Calculated properties

* Hf6Zr3O in Cmc21, (111) surface: r²SCAN E_surf 2.04 J/m²